DFT results

We ran HISS on Ag2ZnGeSe2Te2 (C2) and found that its calculated energy gap is 1.0 eV.